* Hg2MgS3 (space group Imm2, #44), In atom occupying a Mg lattice site (In_Mg): a hydrogen-like model (on r2SCAN+rVV10's band mass) (remark: a hydrogen-like estimate) defect's donor level, below the conduction-band bottom 0.01 eV, defect's deepest level, from the nearer band edge 0.01 eV